First-principles data

Y2ScGaN4 (space group C2/m); PBEsol; electron effective mass: 0.27 m_e
Na2Pb2S3 (space group C2/m); r2SCAN; electron effective mass: 0.48 m_e
BiInSe3 (space group Pnma); LDA; electron effective mass: 0.35 m_e
CdAt2 (space group R-3m), 2D slab, layer count 1; rVV10 (remark: doubtful); electron effective mass: 0.20 m_e
Mg6SSe5 (space group C2/m); GAM (remark: doubtful); electron effective mass: 0.30 m_e
GaAl4As5 (space group I-4m2); r2SCAN (remark: doubtful); electron effective mass: 0.33 m_e
ZnV2O6 (space group Amm2); r2SCAN; electron effective mass: 1.77 m_e
Mg2HgZn2Te5 (space group Imm2); PBEsol; electron effective mass: 0.09 m_e
Be2AlGaSi2N6 (space group P1); mBEEF; electron effective mass: 0.39 m_e
Rb2CaCl2I2 (space group I4/mmm); HSEsol; electron effective mass: 0.34 m_e
CsNaPo (space group P4/nmm); PBEsol; electron effective mass: 0.17 m_e
Lu4SnGeTe2 (space group I-4); OFR2 (remark: doubtful); electron effective mass: 0.87 m_e
Na5PO4Te (space group P4/nmm); r2SCAN; electron effective mass: 0.38 m_e
NaBH3 (space group P-1); TM; electron effective mass: 0.67 m_e
In2AlGaS3Se, sheet; PBEsol+D3; electron effective mass: 0.24 m_e
Cs3RbAg2PAs (space group Pm); r2SCAN (remark: doubtful); electron effective mass: 0.45 m_e
MgAg2TiSe4 (space group I-4); r2SCAN (remark: doubtful); electron effective mass: 1.09 m_e
TiSnPtS6 (space group R3), sheet, 4 layers; HSEsol; electron effective mass: 0.95 m_e
Cs2Hg2Br2ICl3 (space group Pm); r2SCAN; electron effective mass: 0.51 m_e
Al2Te2ClI (space group P1); HSE06+D3; electron effective mass: 0.37 m_e
Ba2Ag2S2Se (space group C2/m); r2SCAN; electron effective mass: 0.31 m_e
WMoSSe3 (space group P2/m), 2D slab, 2 layers thick; rVV10 (remark: doubtful); electron effective mass: 0.69 m_e
Bi2O2BrI (space group P4mm), 2D slab, 2 layers thick; r2SCAN+D3(BJ); electron effective mass: 0.24 m_e
K2TlPO4 (space group Imm2); PBEsol (remark: doubtful); electron effective mass: 1.09 m_e